DFT results

Task: estimate the r2SCAN result for Hf8Rh2AgAu [I4/mmm] (-1% biaxial strain in the (110) plane).
Answer: lowest optical phonon frequency at Γ (imaginary shown as negative) 56.74 cm^-1

Q: What does PBEsol give for ordered Si0.5Ge0.5O2 [P222_1] (2 + 2 superlattice)?
A: The calculated bandgap energy is 4.50 eV.

Task: estimate the PET-OMat-S (machine-learned potential) result for In2GeBi2 [C2/m] (remark: without LO-TO splitting).
Answer: highest phonon wavenumber at q = 0 (without LO–TO splitting) 110 cm^-1

Task: estimate the r2SCAN result for ordered ZrCu2Si0.5Ge1.5 [Amm2].
Answer: electronic DOS in a window of about ±0.4 eV centered on the Fermi energy 0.287 states/eV per atom, maximum zone-centre vibrational frequency of the computational cell 437.4 cm^-1 and energy relative to the composition-weighted average of ZrCu2Si2 and ZrCu2Ge2 in their I4/mmm forms 1.827 meV atom⁻¹